Simulation summary

According to SevenNet-l3i5 (machine-learned potential), a neutral selenium self-interstitial (Se_i) in SnGeSe2 (Cm) (48-atom cell, chemical potentials of the pure elements) has a defect formation energy of 0.98 eV.

At the PET-OMat-S (machine-learned potential) level, a neutral Sb vacancy (next to 4 Al) in InAlSb2 (P-4m2) (32-atom cell, from the pure elements) shows a defect formation energy of 3.26 eV.